Computed values

MEAM (force field) predicts that Cu3Au-type Cu3Pd has an energy of mixing from Pd and Cu in the Fm-3m structure of -143.1 meV/atom.

MEAM (force field) gives beta-CuPd (remark: doubtful: the cell and its end members may not have kept one structure) an energy of mixing from Pd and Cu in the Fm-3m structure of -162.0 meV/atom.